Simulation summary

LaRh3Ga2 (21-30) surface in P6/mmm / DFT-r2SCAN / E_vac − E_F 3.5 eV
antiperovskite Ni3InN (310) surface, NM calculation / DFT-r2SCAN / E_vac − E_F 4.6 eV